DFT results

| formula | space group | method | remark | ΔHf [eV per atom] |
|---|---|---|---|---|
| UAuC2 | P4/nmm, no. 129 | MACE-MPA-0 (machine-learned potential) | - | 0.27 |
| HfAl2Ta6C6 | Immm, no. 71 | OFR2 | doubtful: it includes the strain energy of another functional's geometry | -0.41 |
| VMo2Se2Te4 | P3m1, no. 156 | r2SCAN+rVV10 | - | -0.46 |
| Zn4HgS4Te | Cm | r²SCAN | - | -0.72 |